Simulation summary

crystal, case, theory, remark, result
isolated neutral He–Ni atom pair, "b = 0 trajectory on the lowest electronic state found, as a function of relative translational energy", scalar-relativistic PBE0, not checked against measurements, distance of closest approach (at 1 eV) 1.432 Å; distance of closest approach (at 3 eV) 1.174 Å; distance of closest approach (at 10 eV) 0.946 Å; distance of closest approach (at 30 eV) 0.745 Å; distance of closest approach (at 100 eV) 0.527 Å; distance of closest approach (at 300 eV) 0.3613 Å
outdiffusion of oxygen at the TaSi2(10-12) surface with Si termination, "initial state: most stable subsurface site down to 2.15 Å, final state: most stable surface site, 1.0 O atoms nm⁻²", r²SCAN+rVV10 + harmonic transition-state theory on rescaled rev-vdW-DF2 geometries and vibrations, not checked against measurements; a lower route may have been missed, log10 of the rate constant in s⁻¹ (200 °C) 4.7; log10 of the rate constant in s⁻¹ (300 °C) 6.1; log10 of the rate constant in s⁻¹ (400 °C) 7.1
a-HfO2 (6.7 OH/nm²), "reaction O-H* + HfCp(NMe2)3 → O-Hf(NMe2)3* + CpH (HfCp(NMe2)3 = (cyclopentadienyl)tris(dimethylamido)hafnium), supercell area of 1.19 nm²", ωB97M-V//r²SCAN+rVV10, r2SCAN+rVV10 missed its lab check on barriers; a higher saddle may lie on the way; crowded by its periodic images; includes a rearrangement of the surface; one patch of a glass that a learned potential made; other bonds change too, activation barrier (from the adsorbed state) 1.53 eV
"gas-phase electron–ScOBr collision process yielding the ScBr⁺ fragment ion, a neutral O atom and 2 free electrons", -, r²SCAN-D4//ωB97X-D3(BJ), not checked against measurements, thermochemical threshold energy at 0 K 13.78 eV
gaseous GeCl3(OiPr), name: trichloro(isopropoxy)germane, PBE0-D3(BJ)//ωB97X-D3(BJ), not checked against measurements, vertical ionization energy 10.41 eV; vertical electron affinity 0.27 eV; adiabatic electron affinity 1.67 eV; anion vertical detachment energy 3.32 eV
orthorhombic-phase Hf0.5Zr0.5O2 layer contacted on both sides by tungsten (001), W atom (bonded to 13 W at 2.65 to 3.29 Å and 1 Hf at 3.47 Å; 1.4 Å into the electrode from the electrode's outer plane that the polarization points towards) in a stack, PBEsol ΔSCF on r²SCAN geometries, atoms' shifts narrowly missed their lab check; one small model of the interface, "core-level W 4f7/2 binding energy (from the Fermi level, calibrated to one measured line) 31.05 eV; core-level W 4f binding-energy shift (relative to the mean line inside the electrode) 0.02 eV; initial-state part of the W 4f shift (relative to the mean line inside the electrode) -0.02 eV; final-state (screening) part of the W 4f shift (relative to the mean line inside the electrode) 0.04 eV"
amorphous oxide of In and Zn in the atomic ratio 1:3, "H atom (of a hydroxyl; nearest O at 0.983 and 1.85 Å; its O has Zn at 1.93 Å (which has 4 O), Zn at 2.06 Å (3 O), In at 2.34 Å (6 O)) at interstitial H (charge -1; as a hydroxyl; nearest metals Zn at 2.2 Å, Zn at 2.4 Å, Zn at 2.4 Å, In at 2.6 Å and Zn at 2.7 Å)", LAK on r²SCAN geometries, "such values missed their lab check, which had only other elements; a learned potential made the glass; it may ionize in a larger cell; metals trap two of the electrons, and in HSE06 such forms are almost never as stable as charge +1; includes a lasting rearrangement of the glass", quadrupole coupling C_Q of ²H 0.234 MHz; field-gradient asymmetry η 0.08
pristine Ru(0001), "TiBr4 adsorbed, 10 Pa gas pressure, 1.01 nm² cell", transition-state theory on optB88-vdW//r²SCAN+rVV10, not checked against measurements; the adsorbed molecule has a nearly broken bond, "log10 of the equilibrium fractional coverage by the intact molecule, ignoring reactions (250 °C) 0.0"